{"compound": "orthorhombic Ti₃SiO₈", "space_group": "Immm", "method": "DFT-PBEsol", "remark": "doubtful: the cell and its end members may not have kept one structure", "alloy formation enthalpy from the P42/mnm parent compounds TiO₂ and SiO₂ [meV/atom]": 40.99}
{"compound": "tetragonal titanium orthosilicate (TiSiO₄)", "space_group": "I4₁md", "method": "PBE0", "remark": "doubtful: it includes the strain energy of another functional's geometry", "alloy formation enthalpy from the P42/mnm parent compounds TiO₂ and SiO₂ [meV/atom]": 85.63}